Calculated properties

hexagonal gallium nitride, Be on the Ga site adjacent to Be on the Ga site, charge -1, spin 1/2, about Cs symmetry, nucleus: Ga with 4 N at 1.95 Å, 5.13 Å from the atom with the most spin by PBEsol on HSE06 geometries (remark: the isotropic part lacks core polarization) -> Fermi contact term for ⁶⁹Ga 2.04 MHz, anisotropic part (A∥ − a_iso)/2 of the ⁶⁹Ga hyperfine interaction 2.04 MHz